Al4IrRhY2 (space group #38); DFT (r2SCAN); single-crystal elastic constant C11 148 GPa; single-crystal elastic constant C12 97.8 GPa; single-crystal elastic constant C13 59.5 GPa; single-crystal elastic constant C22 188 GPa; single-crystal elastic constant C23 70.9 GPa; single-crystal elastic constant C33 122 GPa